DFT results

trigonal lanthanum yttrium oxide LaYO₃ (11-20) surface [P3m1, No. 156], 7.6-Å-thick slab | SevenNet-0 (machine-learned potential) | surface energy: 0.9 J/m^2
BaAg2As2 [I4/mmm], (100) surface, 9.0 Å film | PBEsol | surface energy: 0.8 J/m^2
RuCoNi [P21/m], (010) surface, 3.8 Å film | MACE-MPA-0 (machine-learned potential) | surface energy: 2.5 J/m^2
TiVO4 [Cmmm], (010) surface, 13.0 Å film | BLYP (remark: doubtful: it includes the strain energy of another functional's geometry) | surface energy: 0.2 J/m^2
orthorhombic cobalt copper germanide CoCuGe₂ (100) surface [Pmn2₁, No. 31], 3.5-Å-thick slab | PBEsol | surface energy: 1.4 J/m^2
tetragonal potassium indium telluride KInTe₂ (101) surface [I4/mcm, No. 140], 5.5-Å-thick slab | MACE-MPA-0 (machine-learned potential) | surface energy: 0.2 J/m^2
monoclinic Ti-Al compound TiAl (001) surface [C2/m, No. 12], 8.6-Å-thick slab | PBEsol | surface energy: 2.3 J/m^2
monoclinic aluminum gallium antimonide Al₅GaSb₆ (010) surface [Cm, No. 8], 6.6-Å-thick slab | SevenNet-l3i5 (machine-learned potential) | surface energy: 0.5 J/m^2
cubic Na₃SbSe₄ (001) surface, 7.4-Å-thick slab | MACE-MPA-0 (machine-learned potential) | surface energy: 0.2 J/m^2
K4NaCl5 [R-3m], (11-20) surface, 8.8 Å film | WC | surface energy: 0.3 J/m^2
trigonal tantalum molybdenum nitride TaMoN₂ (11-20) surface [P3m1, No. 156], 6.1-Å-thick slab | r2SCAN (remark: doubtful: it includes the strain energy of another functional's geometry) | surface energy: 1.2 J/m^2
Ni2In-type AlZr₂ (11-20) surface, 7.3-Å-thick slab | PBEsol | surface energy: 1.9 J/m^2
hexagonal zirconium germanide ZrGe (10-10) surface [P6₃/mmc, No. 194], 6.6-Å-thick slab | PBE | surface energy: 1.1 J/m^2
orthorhombic Co-Al compound CoAl₆ (010) surface [Immm, No. 71], 5.6-Å-thick slab | PBE | surface energy: 1.2 J/m^2
cubic aluminum antimonide AlSb (110) surface [F-43m, No. 216], 6.5-Å-thick slab | PBEsol | surface energy: 0.7 J/m^2
hübnerite (WMnO₄), (001) surface plane, 10.0-Å-thick slab | MACE-MPA-0 (machine-learned potential) | surface energy: 1.0 J/m^2
MnFe3 [P-6m2], (11-20) surface, 3.7 Å film | PBEsol (remark: doubtful) | surface energy: 3.8 J/m^2
rhombohedral scandium tantalum carbide ScTaC₂ (11-20) surface [R-3m, No. 166], 9.5-Å-thick slab | PET-MAD-S 1.6 (machine-learned potential) | surface energy: 3.3 J/m^2
NiAgCu2 [P4mm], (110) surface, 5.7 Å film | EAM (force field) | surface energy: 1.3 J/m^2
hcp Co (0001) surface [P6₃/mmc, No. 194], 6.0-Å-thick slab | PBE | surface energy: 2.2 J/m^2; vs lab value: Co (β (HCP), P63/mmc): mean surface energy = 2.1 J/m²
orthorhombic cadmium zinc oxide CdZnO₂ (100) surface [Pmn2₁, No. 31], 8.5-Å-thick slab | SevenNet-l3i5 (machine-learned potential) | surface energy: 0.7 J/m^2
monoclinic indium gallium sulfide InGaS₃ (010) surface [Cc, No. 9], 6.7-Å-thick slab | PET-OMAD-S (machine-learned potential) | surface energy: 0.4 J/m^2
InN [F-43m], (110) surface, 5.3 Å film | revPBE+D3(BJ) (remark: doubtful: it includes the strain energy of another functional's geometry) | surface energy: 1.7 J/m^2
orthorhombic iridium nickel silicide Ir₂NiSi₆ (100) surface [Immm, No. 71], 7.8-Å-thick slab | PET-OMat-S (machine-learned potential) | surface energy: 1.3 J/m^2
orthorhombic Ti-Mo compound TiMo (100) surface [Cmmm, No. 65], 6.4-Å-thick slab | PBE | surface energy: 2.5 J/m^2
orthorhombic tungsten molybdenum silicide WMoSi₄ (100) surface [Cmmm, No. 65], 4.6-Å-thick slab | PBEsol (remark: doubtful: it includes the strain energy of another functional's geometry) | surface energy: 2.5 J/m^2
hexagonal zirconium beryllium silicide ZrBeSi (11-20) surface [P6₃/mmc, No. 194], 3.7-Å-thick slab | revTPSS (remark: doubtful: it includes the strain energy of another functional's geometry) | surface energy: 2.5 J/m^2
AlNb₂C MAX phase (11-20) surface, 6.2-Å-thick slab | PBEsol (remark: doubtful: it includes the strain energy of another functional's geometry) | surface energy: 2.9 J/m^2
pyrite CuS₂ (001) surface, 8.7-Å-thick slab | SevenNet-l3i5 (machine-learned potential) | surface energy: 0.1 J/m^2
PbGeSi4 [P3m1], (11-20) surface, 6.1 Å film | PBE | surface energy: 0.7 J/m^2
K2TiF6 [P-3m1], (10-10) surface, 14.8 Å film | r2SCAN | surface energy: 0.2 J/m^2
rock-salt LiCl [Fm-3m], (001) surface, 12.8 Å film | LAK (remark: doubtful: it includes the strain energy of another functional's geometry) | surface energy: 0.2 J/m^2